r²SCAN with semicore states run on amorphous In-Ga-Zn-O (In:Ga:Zn = 1:4:1), O atom (bonded to 1 In, 1 Ga and 1 Zn at 1.83 to 2.06 Å), quenched sample no. 3, free of defects (remark: such values missed their lab check; a learned potential made the glass) finished: quadrupole coupling C_Q of ¹⁷O = 5.40 MHz
LAK on r²SCAN geometries run on amorphous InZnO_x (In/Zn = 1/5), O atom (bonded to 1 In and 2 Zn; 3.75 Å from the defect) at an O vacancy (charge 0; the missing O was bonded to 4 Zn; nearest metals Zn at 1.7 Å, Zn at 1.7 Å, Zn at 1.8 Å, Zn at 2.4 Å and Zn at 3.2 Å) (remark: such values missed their lab check; a learned potential made the glass) finished: quadrupole coupling C_Q of ¹⁷O = -3.63 MHz